bare Cu(111), isopropoxodimethylaluminium adsorbed on a full inhibitor layer of butanethiol (bound by BuSH → C4H9S* + ½ H2; 6.1 per nm²), less one molecule per cell,, 1.48 nm² cell
functional: r2SCAN+rVV10
remark: the inhibitors move aside, over an unknown barrier
shortest Al–S distance between the molecule and an inhibitor (Al in the molecule, S in the inhibitor): 2.45 angstrom
z(Al, precursor) − z(top heavy atom, undisturbed layer): -3.3 angstrom
net Bader charge of the adsorbed molecule: 0.00 e